Simulation summary

gallium mononitride (GaN), defect pair of cadmium at the gallium position and a gallium vacancy, μ_tot(q = +1) = 1 μB, μ_tot(q = 0) = 0 μB
functional: r2SCAN meta-GGA
remark: the same atoms are lower as another defect
mass-weighted displacement ΔQ between the charge states (+1/0): 1.62 amu^½ Å
largest displacement of an atom between the charge states (+1/0): 0.11 Å

reaction Cu(CF3C(O)CC(CF3)O)(cod)* → Cu(cod)* + CF3C(O)CC(CF3)O* on Al/Cu-terminated θ-CuAl2(101), cod: 1,5-cyclooctadiene
functional: rev-vdW-DF2
remark: the saddle has no imaginary mode on a rigid slab
Cu-O distance in the transition state (breaking bond): 2.23 Å
net Bader charge on the adsorbate in the transition state: -1.53 e
zero-point correction to the forward barrier: 0.02 eV

Sn(NMe2)4 adsorbed on aminated monoclinic HfO2(001), with 3.8 bridging NH2 and 3.8 bridging OH per nm², molecular adsorption, coverage 0.95 nm⁻²
functional: rev-vdW-DF2//r²SCAN+rVV10
remark: not checked against measurements; the surface is metastable, as it has a lower form; at best metastable, as a reacted form is lower in r2SCAN+rVV10
adsorption energy (negative if bound): -0.79 eV

otherwise H-covered Si(111), band of the bend of SiH bonded to three Si (2 modes per cell) at the reacting site after the step SiH2Cl2(g) → SiH2Cl* + Cl* (at two neighbouring top atoms (bare Si and bare Si)), 1.2 nm² cell
functional: DFT (PBEsol)
remark: not checked against measurements; the product may have lower forms; rough, from few k-points
infrared intensity (per cell, summed over both in-plane directions): 610 km/mol

amorphous 4:1:1 indium-gallium-zinc oxide, O atom (bonded to 2 In, 1 Ga and 1 Zn; 2.90 Å from the defect) at interstitial H (charge +1; as a hydroxyl; nearest metals In at 2.5 Å, In at 2.6 Å, In at 2.6 Å, In at 2.7 Å and Ga at 2.8 Å)
functional: LAK on r²SCAN geometries
remark: such values missed their lab check; a learned potential made the glass
quadrupole coupling C_Q of ¹⁷O: -2.03 MHz

α-cristobalite SiO₂(101) with a single-silanol density of 4.9 nm⁻², reaction O-AlMe2* + Me2NNH2 → O-AlMe(NHNMe2)* + CH4 (co-reactant's ligand exchange; following O-H* + AlMe3 → O-AlMe2* + CH4; the grafted Al is bonded to one O and one OH of the surface), simulation box cross-sectional area: 1.63 nm2
functional: transition-state theory on r²SCAN+rVV10
remark: this method missed its lab check on barriers
log10 of the rate constant of crossing the barrier in s⁻¹ (from the adsorbed state, 100 °C): 2.9
log10 of the rate constant of crossing the barrier in s⁻¹ (from the adsorbed state, 200 °C): 4.8
log10 of the rate constant of crossing the barrier in s⁻¹ (from the adsorbed state, 300 °C): 6.0
log10 of the rate constant of crossing the barrier in s⁻¹ (from the adsorbed state, 400 °C): 6.8

a-GaZnO (Ga:Zn = 1:5), Zn atom (bonded to 4 O; 2.75 Å from the defect) at an O vacancy holding one H (charge +1; as H on metal; the missing O was bonded to 1 Ga and 2 Zn; nearest metals Zn at 1.7 Å, Zn at 1.9 Å, Ga at 2.4 Å, Zn at 2.8 Å and Zn at 2.8 Å)
functional: r2SCAN meta-GGA
remark: not checked against measurements; a learned potential made the glass; without the cell's charged background, about 0.2 eV higher per unit of positive charge; with the core hole its sign may differ
initial-state Zn 1s binding-energy shift (relative to its element's mean in the defect-free film): -0.13 eV
initial-state Zn 1s binding-energy shift (relative to the same atom without the defect): 0.18 eV

gaseous PBr2, name: phosphorus dibromide
functional: binary-encounter-Bethe (BEB) theory on G0W0 levels//ωB97X-D3(BJ)
remark: not checked against measurements
total electron-impact ionization cross section at 70 eV: 12.2 Å²
total electron-impact ionization cross section at 100 eV: 11.3 Å²
total electron-impact ionization cross section at 200 eV: 8.31 Å²
total electron-impact ionization cross section at 500 eV: 4.60 Å²
total electron-impact ionization cross section at 1000 eV: 2.72 Å²

α-Ga2O3 (R-3c) with Ta on 6.25% of the Ga sites (2.6×10²¹ cm⁻³), periodic array of neutral dopants, at the undoped r2SCAN lattice, no spin-orbit coupling
functional: HSE06 on r²SCAN geometries
remark: this method missed its lab check; dopant states pin the Fermi level, so the carrier count is an estimate
optical effective mass along c (undoped host with as many electrons in rigid bands): 0.322 m_e
optical effective mass perpendicular to c (undoped host with as many electrons in rigid bands): 0.310 m_e

SiHCl₃/C₆H₆-covered tetragonal MoSi₂(112) (Si-terminated, 1.8 C₆H₆/nm²), slab area 1.65 × 10⁻¹⁴ cm² per cell
functional: RPBE//rev-vdW-DF2
remark: the same calculation in rev-vdW-DF2 missed its lab check on clean surfaces; the clean surface's cell may differ in width
change in adsorption energy from the clean surface (positive if weaker): 0.01 eV

corundum (aluminum(III) oxide), molybdenum interstitial, μ_tot(q = +2) = 2 μB, μ_tot(q = +1) = 1 μB
functional: DD-r²SCAN
remark: from an extrapolated curve; such barriers missed their lab check, and real ones can be far lower
classical capture barrier from the configuration-coordinate curves (electron capture at charge +2): 1.54 eV

the reaction HCOOH* → HCO* + OH* on Ir(211) precovered with 1.6 (MeCp) per nm², 1.82 nm² cell
functional: r²SCAN+rVV10//rev-vdW-DF2
remark: not checked against measurements
reaction energy (each species adsorbed separately): -0.99 eV

am-In₂O₃, In atom (bonded to 5 O; 3.31 Å from the defect) at interstitial H (charge -1; as H on metal; nearest metals In at 1.9 Å, In at 2.0 Å, In at 2.9 Å, In at 3.3 Å and In at 3.4 Å)
functional: r2SCAN meta-GGA
remark: such values missed their lab check, which had only other elements; a learned potential made the glass; the structure isn't a minimum in HSE06; usually not the lowest form at this charge
quadrupole coupling C_Q of ¹¹⁵In: -164 MHz
field-gradient asymmetry η: 0.56

F diffusion along the coincident-site Rh(111)/Al₂O₃(0001) heterointerface (Al-terminated α-Al₂O₃), 3:1 heterointerface supercell, azimuthal angle 30°, misfit strain of -2.2% and -2.2% accommodated in Al₂O₃
functional: r2SCAN meta-GGA
remark: this method missed its lab check; an idealized interface; the cell's two interfaces act on each other across the thin layer
migration barrier of the pair of substitutional F and a vacancy on Rh sites (along [-101]): 2.13 eV
migration barrier of the pair of substitutional F and a vacancy on Rh sites (along [1-21]): 2.13 eV

Pd₂Al₃ (P-3m1), free-standing (11-20) nanofilm (thickness 0.84 nm), 4-layer slab at 300 K, current in the [0001] direction
functional: PBEsol on rescaled r²SCAN geometries
remark: not checked against measurements
ballistic conductance per width: 6.62 G₀/nm
ballistic conductance per cross-sectional area: 0.609 ×10¹⁵ S/m²
ratio to the bulk's ballistic conductance per area: 1.32
ratio to the bulk's conductivity (at the same constant relaxation time): 1.07

freestanding Hf₀.₅Zr₀.₅O₂ membrane with (111) faces and 6 cation layers, derived from the monoclinic P21/c polymorph, Hf and Zr in alternate planes, bare, doped with 1 Ge for Hf per 49 Å² cell, dopants in the outermost cation layer
functional: PBEsol on r²SCAN+rVV10 geometries
remark: not checked against measurements; includes a lasting rearrangement of the host
solution energy (taking up rutile GeO2 and giving off monoclinic HfO2): 0.125 eV per Ge
change on doping in the vacuum-level step (face near the dopants minus far face): 0.37 eV

antiparallel bilayer of WGe2N4 with its upper layer shifted 7/12 of the cell's long diagonal from AbBcBbA AcCbCcA stacking, sites lettered from the bottom, anions in capitals, AbBcBbA BaAcAaB is at 1/3
functional: r²SCAN+rVV10
remark: not checked against measurements
energy relative to AbBcBbA BaAcAaB stacking: 50.68 meV per unit cell
interlayer spacing between the facing atomic planes: 2.999 Å

rutile titanium(IV) oxide (P4₂/mnm), osmium at the titanium position, μ_tot(q = -1) = 1 μB, μ_tot(q = -2) = 0 μB
functional: r2SCAN meta-GGA
remark: the spin is unsure; depends on the cell's size; such barriers missed their lab check, and real ones can be far lower
classical capture barrier from the configuration-coordinate curves (electron capture at charge -1): 0.04 eV
Marcus capture barrier (electron capture at charge -1): 0.04 eV

clean Pt(111) single-crystal surface, ordered monolayer of the carboxylic acid C12H24O3 (R-COOH → RCOO* + ½ H2, R = 11-hydroxyundecyl), packing density 4.28 molecules/nm², 2 per supercell
functional: r²SCAN+rVV10 on rev-vdW-DF2 geometries
remark: this kind of calculation missed its lab check; such changes were mostly too negative
change in work function on coating: -2.45 eV

molybdenum monocarbide (MoC) (P-6m2), vacancy-mediated migration of magnesium, substitutional on the Mo site, paired with a Mo vacancy, chemical potentials limited by the elemental phases or spontaneous vacancy formation, competing compounds neglected
functional: r2SCAN meta-GGA
remark: this method missed its lab check; diffusion in real samples may be far faster
activation energy of diffusion with equilibrium vacancies (Mo-rich): 8.39 eV
activation energy of diffusion with equilibrium vacancies (C-rich): 7.96 eV

β-Si₃N₄(0001) with NH₂ and NH coverages of 6.0 and 6.0 nm⁻², band of the Hf-N stretch of N bonded to two C and Hf (mixed with the torsion of CH3 bonded to N; one mode per cell) at the reacting site after the step N-H* + HfCp(NMe2)3 → N-Hf(C5H5)(NMe2)2* + HNMe2, computational cell 1.5 nm² in area
functional: r²SCAN+rVV10
remark: the product may have lower forms; less sure, as it couples to atoms that were held
share of the named motion in the band: 53 %

gaseous C2Cl4, name: tetrachloroethylene
functional: G0W0@ωB97X-D3(BJ)//ωB97X-D3(BJ)
binding energy of occupied level 1 (counted from the highest, with levels of like energy grouped): 9.6 eV
binding energy of occupied level 2 (counted from the highest, with levels of like energy grouped): 11.5 eV
binding energy of occupied level 3 (counted from the highest, with levels of like energy grouped): 12.4 eV
binding energy of occupied level 4 (counted from the highest, with levels of like energy grouped): 12.7 eV
binding energy of occupied level 5 (counted from the highest, with levels of like energy grouped): 13.0 eV
binding energy of occupied level 6 (counted from the highest, with levels of like energy grouped): 13.6 eV

single interstitial Co atom in a-MgSiO₃, EF − E_VBM = Eg/2
functional: DD-PBE0 on r²SCAN geometries
remark: not checked against measurements; a learned potential made the glass
most stable charge state: 2 e

wurtzite ZnO (P63mc), Al on Zn's site, charge +1, C3v symmetry, local vibrational mode: the 2nd highest of 5, mainly a stretch of O-Al
functional: RPBE at r²SCAN's lattice
remark: its lab check passed, but had no case like this
harmonic wavenumber: 685 cm-1

Be-substituted InAlP₂ (P-4m2, 12.5% of the In sublattice, dopant concentration 1.4×10²¹ cm⁻³), periodically doped ordered alloy, neutral dopants in the -42m-symmetric configuration, cell held at the pristine r2SCAN size and shape
functional: r2SCAN meta-GGA
remark: not checked against measurements
mean nearest-neighbor distance of Be: 2.267 Å
displacement of Be from the lattice site: 0.00 Å
mean nearest-neighbor distance of the replaced atom in the undoped host: 2.538 Å

polar orthorhombic (Pca21) Hf0.5Zr0.5O2 with Al on 6.25% of the cation sites and Ta on 6.25% of the cation sites, (001) film at -2% biaxial strain, one quasi-random Hf14Zr14Al2Ta2O64 cell, uniform polarization reversal with oxygen crossing the cation planes, through Pbcm
functional: r²SCAN+rVV10
remark: this method missed its lab check; real films switch at far lower fields
intrinsic coercive field from the path's steepest slope (forward): 14.0 MV/cm
intrinsic coercive field from the path's steepest slope (backward): 14.4 MV/cm

gaseous Hf(NMe2)3(OAc)⁻, doublet, anion of: (acetato)tris(dimethylamido)hafnium
functional: ωB97X-D3(BJ)
remark: the ion is at best metastable
Hf-N distance (center to ligand): 2.099 Å
shortest Hf-O distance (center to ligand): 2.089 Å
longest Hf-O distance (center to ligand): 2.102 Å
smallest N-Hf-N angle: 98 degrees
largest N-Hf-N angle: 111 degrees
smallest N-Hf-O angle: 87 degrees

amorphous Co35Al65, melt-quenched, begun with parallel moments, atoms at rest, two spin channels in parallel
functional: r²SCAN + Kubo-Greenwood on PBEsol geometries
remark: the same calculation in PBEsol missed its lab check on glasses; spin mixing could raise it; this functional tends to overestimate metals' moments; a learned potential made the glass
residual resistivity: 233 μΩ cm

m-zirconium(IV) oxide, defect pair of carbon at the oxygen position and titanium at the zirconium position, charge -1, spin 1/2, on the O site with 4 Zr at a mean 2.21 Å, about C1 symmetry, nucleus: O with 3 Zr at 2.10 to 2.23 Å and 1 Ti at 2.42 Å, 2.66 Å from the atom with the most spin
functional: PBEsol on HSE06 geometries
remark: this charge is never the stable one
isotropic ¹⁷O hyperfine coupling a: -13.0 MHz
axial ¹⁷O hyperfine coupling b (A∥ = a + 2b): -4.38 MHz
quadrupole coupling eQVzz/h of ¹⁷O: -1.20 MHz
net spin on the atom (in its Voronoi cell): 0.030 electrons

near-interface O vacancy at SiO₂ on fully relaxed Si₀.₇₅Ge₀.₂₅(001), within amorphous SiO₂ at 3.1 Å from interface 1, bonded neighbors of site: 2 Si, EF − EV(Si₀.₇₅Ge₀.₂₅) = 0, vs. molecular O₂
functional: HISS
remark: one site in one model; not converged with the cell's size; not checked against measurements
formation energy (charge +2): 8.70 eV

R3m InGaZnO₄ with Ge substituted for 4% of the In atoms (4.9×10²⁰ cm⁻³), layered Ga/Zn ordering, periodically repeated neutral impurities, r2SCAN lattice of the pure host crystal, spin-orbit coupling not included
functional: r2SCAN meta-GGA
remark: the same calculation in HSE06 missed its lab check
rise of the absorption edge (undoped host with as many electrons in rigid bands): 0.794 eV
optical effective mass (undoped host with as many electrons in rigid bands): 0.354 m_e
unscreened plasma energy (undoped host with as many electrons in rigid bands): 1.38 eV

WO₃ in non-crystalline form, reaction W-O + HF → W-F + H-O of one molecule with one W-O bond, for one 1.76 Å W–O bond selected for low product energy, attacked W coordinated by 5 O, leaving O by 2 W, W–O–W angle 126°
functional: PBE0-D3(BJ) on r²SCAN+rVV10 geometries
remark: the same calculation in r2SCAN+rVV10 missed its lab check on reaction energies; a learned potential made the glass; its cells are open ones, with large voids; the search is unsure in glasses with a metal; the molecule falls apart with no barrier
reaction energy (from the free gas and the empty glass, negative if favourable): -1.00 eV